DFT results

yttrium- and chlorine-doped TiO$_{2}$ anatase (2 Y in place of titanium and 2 Cl in place of oxygen in 8 formula units), minimum-energy configuration among those examined, no residual stress, sp. gr. P$\bar{1}$, anatase parent-cell axes (a ≤ b), monodomain at constant strain and 0 K
functional: PBEsol
remark: the same calculation in r2SCAN+rVV10 missed its lab check; functionals give different forms of the anatase cell
b-axis large-signal dielectric constant κ for a ±1 MV/cm field swing: 61.9
change in polarization along b on applying 1 MV/cm: 5.39 μC/cm2
ESD at 1 MV/cm along b: 2.84 J/cm³

perovskite SrTiO$_{3}$ with 4 Sr replaced by Ba in a supercell of 8 formula units, one quasi-random cell, (001) film clamped to the lattice of SrMoO3, space group Cc, pseudocubic axes a ≤ b, single domain at 0 K and fixed strain
functional: LDA
remark: the same calculation in r2SCAN+rVV10 missed its lab check; for one orientation of the dopants; the cell is polar, so this may be a frozen ferroelectric's response; omits the quantum motion that keeps real SrTiO3 non-polar
through-thickness large-signal dielectric constant κ for a ±1 MV/cm field swing: 202
induced polarization along the film normal at E = 1 MV/cm (stiffer bias polarity): 15.54 μC/cm2
stored energy density at an out-of-plane field of 1 MV/cm in the stiffer direction: 5.53 J/cm³

SrHfO$_{3}$ perovskite, single-domain P21/m film, (001) orientation, biaxial strain of -2%, a ≤ b in pseudocubic notation, fixed cell at 0 K
functional: LDA
remark: not checked against measurements
through-thickness large-signal dielectric constant κ for a ±1 MV/cm field swing: 32.8
out-of-plane ΔP at 1 MV/cm: 2.82 μC/cm2
stored energy density at an out-of-plane field of 1 MV/cm: 1.41 J/cm³

Ruddlesden-Popper Sr$_{4}$Ti$_{3}$O$_{10}$ with 1 Ti replaced by Hf per 2 formula units, stress-free, space group C2/m, the ideal Ruddlesden-Popper cell's axes a ≤ b, single domain at 0 K and fixed strain
functional: r²SCAN+rVV10 with PBEsol's Born charges and ε∞
remark: this method missed its lab check
a-axis large-signal dielectric constant κ for a ±1 MV/cm field swing: 112
induced polarization P$_{ind}$ (1 MV/cm, E ∥ a): 9.86 μC/cm2
ESD at 1 MV/cm along a: 4.22 J/cm³

Mg-doped anatase TiO$_{2}$ with 1 Mg substituting for Ti and 1 oxygen vacancy per 12 formula units, lowest-energy arrangement identified, zero stress, space group P1, ideal anatase setting with a ≤ b, monodomain, clamped (constant-strain) response at 0 K
functional: LDA
remark: the same calculation in r2SCAN+rVV10 missed its lab check
a-axis large-signal dielectric constant κ for a ±1 MV/cm field swing: 38.6
induced polarization P$_{ind}$ (1 MV/cm, E ∥ a, stiffer sense): 3.29 μC/cm2
dielectric energy density under 1 MV/cm applied in the less polarizable sense along a: 1.64 J/cm³
ΔP$_{a}$ at E = 1 MV/cm (softer polarity): 3.36 μC/cm2
stored energy density ∫E dP from 0 to 1 MV/cm along a, in the softer sense: 1.69 J/cm³

Hf- and O-deficient SrHfO$_{3}$ perovskite (1 V_Hf and 2 V_O in 8 formula units), minimum-energy configuration among those sampled, fully optimized, P1 symmetry, a ≤ b ≤ c in pseudocubic notation, monodomain, clamped-cell response at 0 K
functional: LDA
remark: not checked against measurements
b-axis large-signal dielectric constant κ for a ±1 MV/cm field swing: 24.9
induced polarization ΔP$_{b}$ at 1 MV/cm (E ∥ b, polarity with the weaker response): 2.11 μC/cm2
W$_{st}$ (1 MV/cm, E ∥ b, stiffer sense): 1.06 J/cm³
field-induced polarization at 1 MV/cm along b in the softer sense: 2.13 μC/cm2
W$_{st}$ (1 MV/cm, E ∥ b, softer sense): 1.06 J/cm³

(110) SrTiO$_{3}$/BaTiO$_{3}$ perovskite SL, 1 and 3 cation planes in turn, stress-free, space group Pm, pseudocubic axes a ≤ b, single domain at 0 K and fixed strain
functional: r²SCAN+rVV10 with PBEsol's Born charges and ε∞
remark: this method missed its lab check; the cell is polar, so this may be a frozen ferroelectric's response; omits the quantum motion that keeps real SrTiO3 non-polar
secant permittivity along the layer normal between ±1 MV/cm: 80.7
field-induced out-of-plane polarization at 1 MV/cm: 7.06 μC/cm2
stored energy density ∫E dP from 0 to 1 MV/cm normal to the layers: 3.74 J/cm³

rutile TiO$_{2}$, (110) film strained 50% of the way to the lattice of MoO2, space group Imma, the ideal rutile cell's axes a ≤ b, single domain at 0 K and fixed strain
functional: PBEsol
remark: the same calculation in r2SCAN+rVV10 missed its lab check; undoped rutile TiO2 comes out much too soft
through-thickness large-signal dielectric constant κ for a ±1 MV/cm field swing: 114
out-of-plane ΔP at 1 MV/cm: 10.01 μC/cm2
stored energy density at an out-of-plane field of 1 MV/cm: 4.76 J/cm³

KTaO$_{3}$ perovskite, (001) film at 0% biaxial strain, space group Pm-3m, pseudocubic axes a ≤ b, single domain at 0 K and fixed strain
functional: PBEsol
remark: the same calculation in r2SCAN+rVV10 missed its lab check; the soft mode is very sensitive to the pseudopotentials
through-thickness large-signal dielectric constant κ for a ±1 MV/cm field swing: 152
out-of-plane ΔP at 1 MV/cm: 13.39 μC/cm2
stored energy density at an out-of-plane field of 1 MV/cm: 4.98 J/cm³

rutile-type TiO$_{2}$ with 2 substitutional Sc on the Ti sublattice and 1 vacancy on the O sublattice per 8-formula-unit cell, clamped single-domain crystal at 0 K, lowest-energy atomic arrangement found, optimized at zero stress, space group Imm2, referred to ideal rutile axes a ≤ b
functional: r²SCAN+rVV10 with PBEsol's Born charges and ε∞
remark: this method missed its lab check; undoped rutile TiO2 comes out much too soft
c-axis relative permittivity between −1 and +1 MV/cm: 39.2
c-axis induced polarization at E = 1 MV/cm: 3.38 μC/cm2
dielectric energy density at an applied field of 1 MV/cm in the c direction: 1.69 J/cm³

rutile TiO$_{2}$, coherent (100) epilayer on WO$_{2}$ substrate, SG C2, ideal rutile crystal axes, single domain, 0 K, const. strain
functional: PBEsol
remark: the same calculation in r2SCAN+rVV10 missed its lab check; undoped rutile TiO2 comes out much too soft
through-thickness large-signal dielectric constant κ for a ±1 MV/cm field swing: 62.8
out-of-plane ΔP at 1 MV/cm: 5.47 μC/cm2
stored energy density at an out-of-plane field of 1 MV/cm: 2.75 J/cm³

rock-salt MgO, (001) film clamped to the lattice of VN, space group I4/mmm, pseudocubic axes a ≤ b, single domain at 0 K and fixed strain
functional: PBEsol
remark: not checked against measurements; r2SCAN+rVV10 misses the rise in permittivity seen in real (Be,Mg)O films
through-thickness large-signal dielectric constant κ for a ±1 MV/cm field swing: 15.4
out-of-plane ΔP at 1 MV/cm: 1.28 μC/cm2
stored energy density at an out-of-plane field of 1 MV/cm: 0.64 J/cm³

rutile TiO2 with 1 Al for Ti and 1 F for O in 8 formula units, lowest arrangement found, (110) film at +2% biaxial strain, space group P1, the ideal rutile cell's axes a ≤ b, single domain at 0 K and fixed strain
functional: r²SCAN+rVV10 with PBEsol's Born charges and ε∞
remark: this method missed its lab check; the cell is polar, so this may be a frozen ferroelectric's response; undoped rutile TiO2 comes out much too soft
through-thickness large-signal dielectric constant κ for a ±1 MV/cm field swing: 76.3
induced polarization along the film normal at E = 1 MV/cm (stiffer bias polarity): 5.58 μC/cm2
stored energy density at an out-of-plane field of 1 MV/cm in the stiffer direction: 2.67 J/cm³

SrSnO$_{3}$ perovskite, Pnma, relaxed to zero stress, pseudocubic a ≤ b ≤ c, monodomain, T = 0 K, strain held fixed
functional: r²SCAN+rVV10 with PBEsol's Born charges and ε∞
remark: not checked against measurements
a-axis large-signal dielectric constant κ for a ±1 MV/cm field swing: 16.3
induced polarization P$_{ind}$ (1 MV/cm, E ∥ a): 1.36 μC/cm2
ESD at 1 MV/cm along a: 0.68 J/cm³

anatase-phase TiO$_{2}$ in which 1 Sr and 2 Ta replace Ti atoms in a cell of 8 formula units, lowest-energy arrangement identified, zero stress, space group P1, ideal anatase setting with a ≤ b, monodomain, clamped (constant-strain) response at 0 K
functional: r²SCAN+rVV10 with PBEsol's Born charges and ε∞
remark: this method missed its lab check; the cell is polar, so this may be a frozen ferroelectric's response
b-axis large-signal dielectric constant κ for a ±1 MV/cm field swing: 60.5
induced polarization ΔP$_{b}$ at 1 MV/cm (E ∥ b, polarity with the weaker response): 4.78 μC/cm2
W$_{st}$ (1 MV/cm, E ∥ b, stiffer sense): 2.34 J/cm³
field-induced polarization at 1 MV/cm along b in the softer sense: 5.75 μC/cm2
W$_{st}$ (1 MV/cm, E ∥ b, softer sense): 3.01 J/cm³

anatase cell of 8 TiO$_{2}$ units with 2 of its titanium atoms replaced by germanium, disorder modeled by one quasirandom cell (C2/m), optimized at zero stress, ideal anatase cell axes with b ≥ a, monodomain, 0 K, strain held constant
functional: PBEsol
remark: the same calculation in r2SCAN+rVV10 missed its lab check
b-axis large-signal dielectric constant κ for a ±1 MV/cm field swing: 37.6
change in polarization along b on applying 1 MV/cm: 3.24 μC/cm2
ESD at 1 MV/cm along b: 1.62 J/cm³

superlattice built from repeated rutile TiO$_{2}$/HfO$_{2}$ (110) bilayers, period of 2 + 1 cation planes, zero-stress cell, P$\bar{1}$ symmetry, axes of the ideal rutile cell with a ≤ b, single domain, constant strain, T = 0 K
functional: r²SCAN+rVV10 with PBEsol's Born charges and ε∞
remark: this method missed its lab check; the rutile cell can't hold a distortion that may lower it; undoped rutile TiO2 comes out much too soft
secant permittivity along the layer normal between ±1 MV/cm: 59.0
field-induced out-of-plane polarization at 1 MV/cm: 5.13 μC/cm2
stored energy density ∫E dP from 0 to 1 MV/cm normal to the layers: 2.54 J/cm³

perovskite BaTiO$_{3}$ with 1 Ba replaced by Ca in a supercell of 8 formula units, stress-free, space group Cm, pseudocubic axes a ≤ b ≤ c, single domain at 0 K and fixed strain
functional: LDA
remark: the same calculation in r2SCAN+rVV10 missed its lab check; functionals give different space groups; seems to include a switch that may be irreversible; the cell is polar, so this may be a frozen ferroelectric's response
b-axis large-signal dielectric constant κ for a ±1 MV/cm field swing: 237
induced polarization ΔP$_{b}$ at 1 MV/cm (E ∥ b, polarity with the weaker response): 12.04 μC/cm2
W$_{st}$ (1 MV/cm, E ∥ b, stiffer sense): 4.75 J/cm³
field-induced polarization at 1 MV/cm along b in the softer sense: 29.76 μC/cm2
W$_{st}$ (1 MV/cm, E ∥ b, softer sense): 5.34 J/cm³

anatase TiO$_{2}$ with 2 W_Ti + 1 Ti vacancy per 8 f.u., lowest-energy arrangement identified, zero stress, space group P2, ideal anatase setting with a ≤ b, monodomain, clamped (constant-strain) response at 0 K
functional: r²SCAN+rVV10 with PBEsol's Born charges and ε∞
remark: this method missed its lab check; the cell is polar, so this may be a frozen ferroelectric's response
b-axis large-signal dielectric constant κ for a ±1 MV/cm field swing: 54.9
induced polarization ΔP$_{b}$ at 1 MV/cm (E ∥ b, polarity with the weaker response): 3.91 μC/cm2
W$_{st}$ (1 MV/cm, E ∥ b, stiffer sense): 1.89 J/cm³
field-induced polarization at 1 MV/cm along b in the softer sense: 5.62 μC/cm2
W$_{st}$ (1 MV/cm, E ∥ b, softer sense): 3.05 J/cm³

perovskite SrTiO3 with 1 Al for Ti and 1 Ta for Ti in 4 formula units, lowest arrangement found, stress-free, space group P4/m, pseudocubic axes a ≤ b ≤ c, single domain at 0 K and fixed strain
functional: LDA
remark: the same calculation in r2SCAN+rVV10 missed its lab check; omits the quantum motion that keeps real SrTiO3 non-polar
c-axis relative permittivity between −1 and +1 MV/cm: 80.6
c-axis induced polarization at E = 1 MV/cm: 7.05 μC/cm2
dielectric energy density at an applied field of 1 MV/cm in the c direction: 3.18 J/cm³

perovskite SrTiO$_{3}$ with 1 Ti replaced by Hf in a supercell of 4 formula units, (111) film at +2% biaxial strain, space group P1, pseudocubic axes a ≤ b ≤ c, single domain at 0 K and fixed strain
functional: LDA
remark: the same calculation in r2SCAN+rVV10 missed its lab check; for one orientation of the dopants; seems to include a switch that may be irreversible; the cell is polar, so this may be a frozen ferroelectric's response; omits the quantum motion that keeps real SrTiO3 non-polar
through-thickness large-signal dielectric constant κ for a ±1 MV/cm field swing: 185
induced polarization along the film normal at E = 1 MV/cm (stiffer bias polarity): 16.19 μC/cm2
stored energy density at an out-of-plane field of 1 MV/cm in the stiffer direction: 5.35 J/cm³

anatase TiO2 with 1 Si for Ti in 16 formula units, stress-free, space group P-4m2, the ideal anatase cell's axes a ≤ b, single domain at 0 K and fixed strain
functional: r²SCAN+rVV10 with PBEsol's Born charges and ε∞
remark: this method missed its lab check
b-axis large-signal dielectric constant κ for a ±1 MV/cm field swing: 49.7
change in polarization along b on applying 1 MV/cm: 4.31 μC/cm2
ESD at 1 MV/cm along b: 2.15 J/cm³

Ruddlesden-Popper Sr$_{3}$Ti$_{2}$O$_{7}$ with 1 Sr replaced by Ba per 2 formula units, stress-free, space group Cmmm, the ideal Ruddlesden-Popper cell's axes a ≤ b, single domain at 0 K and fixed strain
functional: r²SCAN+rVV10 with PBEsol's Born charges and ε∞
remark: this method missed its lab check
b-axis large-signal dielectric constant κ for a ±1 MV/cm field swing: 128
change in polarization along b on applying 1 MV/cm: 11.26 μC/cm2
ESD at 1 MV/cm along b: 4.75 J/cm³

anatase TiO2 with 2 Zn for Ti and 4 Ta for Ti in 12 formula units, lowest arrangement found, stress-free, space group P-1, the ideal anatase cell's axes a ≤ b, single domain at 0 K and fixed strain
functional: LDA
remark: the same calculation in r2SCAN+rVV10 missed its lab check
a-axis large-signal dielectric constant κ for a ±1 MV/cm field swing: 37.0
induced polarization P$_{ind}$ (1 MV/cm, E ∥ a): 3.19 μC/cm2
ESD at 1 MV/cm along a: 1.59 J/cm³

rutile-phase TiO$_{2}$ with 4 substitutional Ge on the Ti sublattice per 8-formula-unit supercell, T = 0 K, constant strain, monodomain, one unstressed quasi-random cell of Cm symmetry, axes as in the ideal rutile cell with a ≤ b
functional: r²SCAN+rVV10 with PBEsol's Born charges and ε∞
remark: this method missed its lab check; seems to include a switch that may be irreversible; the cell is polar, so this may be a frozen ferroelectric's response; undoped rutile TiO2 comes out much too soft
b-axis large-signal dielectric constant κ for a ±1 MV/cm field swing: 88.0
induced polarization ΔP$_{b}$ at 1 MV/cm (E ∥ b, polarity with the weaker response): 4.34 μC/cm2
W$_{st}$ (1 MV/cm, E ∥ b, stiffer sense): 2.05 J/cm³
field-induced polarization at 1 MV/cm along b in the softer sense: 11.06 μC/cm2
W$_{st}$ (1 MV/cm, E ∥ b, softer sense): 2.01 J/cm³

NaCl-type MgO with 2 Be substituted for Mg per 16 formula units, one quasi-random cell, (001) film clamped to the lattice of NbN, space group P1, pseudocubic axes a ≤ b, single domain at 0 K and fixed strain
functional: LDA
remark: not checked against measurements; r2SCAN+rVV10 misses the rise in permittivity seen in real (Be,Mg)O films
through-thickness large-signal dielectric constant κ for a ±1 MV/cm field swing: 7.69
induced polarization along the film normal at E = 1 MV/cm (stiffer bias polarity): 0.59 μC/cm2
stored energy density at an out-of-plane field of 1 MV/cm in the stiffer direction: 0.29 J/cm³

rutile cell of 8 TiO$_{2}$ formula units in which 2 La and 1 W occupy Ti sites, lowest-energy arrangement identified, unstressed, P1, a ≤ b in the ideal rutile setting, single-domain constant-strain response at 0 K
functional: LDA
remark: the same calculation in r2SCAN+rVV10 missed its lab check; the rutile cell is partly reconstructed; undoped rutile TiO2 comes out much too soft
b-axis large-signal dielectric constant κ for a ±1 MV/cm field swing: 27.9
induced polarization ΔP$_{b}$ at 1 MV/cm (E ∥ b, polarity with the weaker response): 2.37 μC/cm2
W$_{st}$ (1 MV/cm, E ∥ b, stiffer sense): 1.18 J/cm³
field-induced polarization at 1 MV/cm along b in the softer sense: 2.38 μC/cm2
W$_{st}$ (1 MV/cm, E ∥ b, softer sense): 1.19 J/cm³

superlattice built from repeated rutile TiO$_{2}$/SnO$_{2}$ (100) bilayers, 3 and 3 cation planes in turn, stress-free, space group P2, the ideal rutile cell's axes, single domain at 0 K and fixed strain
functional: PBEsol
remark: the same calculation in r2SCAN+rVV10 missed its lab check; the cell is polar, so this may be a frozen ferroelectric's response; undoped rutile TiO2 comes out much too soft
secant permittivity along the layer normal between ±1 MV/cm: 21.8
field-induced out-of-plane polarization at 1 MV/cm: 1.85 μC/cm2
stored energy density ∫E dP from 0 to 1 MV/cm normal to the layers: 0.92 J/cm³

Ruddlesden-Popper Sr2TiO4 with 2 La for Sr and 2 Na for Sr in 4 formula units, lowest arrangement found, stress-free, space group Cmm2, the ideal Ruddlesden-Popper cell's axes a ≤ b, single domain at 0 K and fixed strain
functional: LDA
remark: the same calculation in r2SCAN+rVV10 missed its lab check
a-axis large-signal dielectric constant κ for a ±1 MV/cm field swing: 44.4
induced polarization P$_{ind}$ (1 MV/cm, E ∥ a): 3.84 μC/cm2
ESD at 1 MV/cm along a: 1.92 J/cm³

BaTiO$_{3}$ perovskite, (001) film at +3% biaxial strain, space group Amm2, pseudocubic axes a ≤ b, single domain at 0 K and fixed strain
functional: LDA
remark: the same calculation in r2SCAN+rVV10 missed its lab check; the cell is polar, so this may be a frozen ferroelectric's response
through-thickness large-signal dielectric constant κ for a ±1 MV/cm field swing: 64.9
out-of-plane ΔP at 1 MV/cm: 5.66 μC/cm2
stored energy density at an out-of-plane field of 1 MV/cm: 2.79 J/cm³

superlattice built from repeated rutile TiO$_{2}$/GeO$_{2}$ (001) bilayers, period of 5 + 1 cation planes, zero-stress cell, C2/m symmetry, axes of the ideal rutile cell with a ≤ b, single domain, constant strain, T = 0 K
functional: r²SCAN+rVV10 with PBEsol's Born charges and ε∞
remark: this method missed its lab check; undoped rutile TiO2 comes out much too soft
secant permittivity along the layer normal between ±1 MV/cm: 131
field-induced out-of-plane polarization at 1 MV/cm: 11.53 μC/cm2
stored energy density ∫E dP from 0 to 1 MV/cm normal to the layers: 5.50 J/cm³

anatase TiO2 with 2 Sc for Ti and 1 Mo for Ti in 8 formula units, lowest arrangement found, stress-free, space group Cm, the ideal anatase cell's axes a ≤ b, single domain at 0 K and fixed strain
functional: r²SCAN+rVV10 with PBEsol's Born charges and ε∞
remark: this method missed its lab check; the cell is polar, so this may be a frozen ferroelectric's response
a-axis large-signal dielectric constant κ for a ±1 MV/cm field swing: 73.3
induced polarization P$_{ind}$ (1 MV/cm, E ∥ a): 6.40 μC/cm2
ESD at 1 MV/cm along a: 2.73 J/cm³